First-principles data

* AlB2-type Al2Th: r2SCAN+rVV10 spin polarisation of the current, negative for the minority spin 0.0 %, root-mean-square Fermi velocity 4.91 10⁵ m/s, lowest plasma frequency of any direction 1.89 eV, resistivity times mean free path 58.9 10⁻¹⁶ Ω m², resistivity times mean free path, along the best axis 54.1 10⁻¹⁶ Ω m², resistivity times mean free path, along the worst axis 71.4 10⁻¹⁶ Ω m²